First-principles data

r2SCAN run on La2Ni2Ge (Immm, orthorhombic) finished: mean Bader charge (La) = 1.24 e, mean Bader charge (Ni) = -0.72 e, mean Bader charge (Ge) = -1.04 e
r²SCAN+U run on CsTiVF6 (Imma, orthorhombic) finished: mean Bader charge (Cs) = 0.95 e, mean Bader charge (Ti) = 2.19 e, mean Bader charge (V) = 1.65 e, mean Bader charge (F) = -0.80 e
r2SCAN run on AgIn2 (Fm-3m) finished: mean Bader charge (Ag) = -0.58 e, mean Bader charge (In) = 0.29 e
r2SCAN run on IrPtAg (P4/nmm, tetragonal) finished: mean Bader charge (Ir) = 0.10 e, mean Bader charge (Pt) = -0.23 e, mean Bader charge (Ag) = 0.12 e
r2SCAN run on YNi2Si2 (P4/nmm, tetragonal) finished: mean Bader charge (Y) = 1.74 e, mean Bader charge (Ni) = -0.83 e, mean Bader charge (Si) = -0.04 e
r2SCAN run on Y3Ni2Au (P4/mmm, tetragonal) finished: mean Bader charge (Y) = 1.57 e, mean Bader charge (Ni) = -1.55 e, mean Bader charge (Au) = -1.59 e
r2SCAN run on Nb5Pd4Au (P4/mmm, tetragonal) finished: mean Bader charge (Nb) = 0.91 e, mean Bader charge (Pd) = -0.91 e, mean Bader charge (Au) = -0.93 e
r²SCAN+rVV10 run on CsRbNa2Br4 (P2/m, monoclinic) finished: mean Bader charge (Cs) = 0.81 e, mean Bader charge (Rb) = 0.83 e, mean Bader charge (Na) = 0.88 e, mean Bader charge (Br) = -0.85 e
r2SCAN run on Zr4Cr4MnFe3 (Amm2, orthorhombic) finished: mean Bader charge (Zr) = 1.22 e, mean Bader charge (Cr) = -0.37 e, mean Bader charge (Mn) = -0.52 e, mean Bader charge (Fe) = -0.96 e
r2SCAN run on Co4Ni15Ga (P4/mmm, tetragonal) finished: mean Bader charge (Co) = 0.23 e, mean Bader charge (Ni) = -0.09 e, mean Bader charge (Ga) = 0.43 e
r2SCAN run on Ta4SnB3 (P6_3/mmc, hexagonal) finished: mean Bader charge (Ta) = 1.39 e, mean Bader charge (Sn) = -0.62 e, mean Bader charge (B) = -1.65 e
r2SCAN run on InTiS2 (C2/m, monoclinic) finished: mean Bader charge (In) = 0.44 e, mean Bader charge (Ti) = 1.78 e, mean Bader charge (S) = -1.11 e
r²SCAN+U run on Cu3MgMn4O12 (Im-3, cubic) finished: mean Bader charge (Cu) = 1.23 e, mean Bader charge (Mg) = 1.80 e, mean Bader charge (Mn) = 2.03 e, mean Bader charge (O) = -1.13 e
r2SCAN run on Ti3ZnN (P63/mmc) finished: mean Bader charge (Ti) = 1.14 e, mean Bader charge (Zn) = -1.54 e, mean Bader charge (N) = -1.87 e
r²SCAN+U run on Pb2Cu7(AsO4)6 (P-1, triclinic) finished: mean Bader charge (Pb) = 1.56 e, mean Bader charge (Cu) = 1.29 e, mean Bader charge (As) = 2.82 e, mean Bader charge (O) = -1.21 e
r2SCAN run on Hf6FeGe2 (P-62m, hexagonal) finished: mean Bader charge (Hf) = 1.01 e, mean Bader charge (Fe) = -2.17 e, mean Bader charge (Ge) = -1.94 e